Within r²SCAN+rVV10//rev-vdW-DF2, dissociation of adsorbed Rh(CO) into Rh* and CO* on Rh(111) (remark: the same calculation in rev-vdW-DF2 missed its lab check; the slab's lower magnetic state isn't used) is found to have an activation barrier from the adsorbed reactant of 0.31 eV.
Within RPBE//rev-vdW-DF2, the reaction MoH2Cp2* → MoHCp2* + H* on Mo(321) (remark: the barrier may be too low, as DFT didn't follow the whole path; it probably has a faster way to split) is found to have an activation barrier from the adsorbed reactant of 0.10 eV and an energy of the transition state relative to the gas-phase reactant of -2.10 eV.
CCHCHCHC* dissociation into CHCHC* and CHC* on Ru(10-11) was studied in RPBE//rev-vdW-DF2, where its activation barrier from the adsorbed reactant equals 1.16 eV.
Within r²SCAN+rVV10//rev-vdW-DF2, the acac-release step BH2OC(CH3)(CHC(CH3)(O))* ⟶ acac* + BH2* at the Ir(211) surface (acac: acetylacetonate) (remark: the same calculation in rev-vdW-DF2 missed its lab check; a bond is so stretched that an adsorbate may be little more than its pieces; the barrier may be far too high, as the path may not begin at the reactant's lowest pose; the saddle is mainly another motion than the bond's breaking; further bonds break past the saddle) is found to have an activation barrier from the adsorbed reactant of 0.79 eV.
Mo(PF3)5(ads) → Mo(PF3)4(ads) + PF3(ads) on hexagonal MoSi2(10-11) (Si termination) was studied in optB88-vdW//rev-vdW-DF2 (remark: the same calculation in rev-vdW-DF2 missed its lab check), where its activation barrier from the adsorbed reactant equals 0.74 eV.
the dissociation of adsorbed CH3CH2CH2CH into adsorbed CH3CH2CH2C and adsorbed H on the Si-terminated (021) surface of C49-TiSi2 (indexed with a < c < b) was studied in r²SCAN+rVV10//rev-vdW-DF2 (remark: the same calculation in rev-vdW-DF2 missed its lab check), where its activation barrier from the adsorbed reactant equals 0.73 eV.